First-principles data

Task: estimate the r2SCAN result for orthorhombic Sr₃Sn₂GeF₁₈ in Immm, #71.
Answer: formation energy referenced to the Fm3̄m phases of SrSnF₆ and SrGeF₆ 3.367 meV per atom